Co2Sb3 (R-3c), (10-11) surface, 5.2 Å film by DFT-r2SCAN => work function Φ 4.55 eV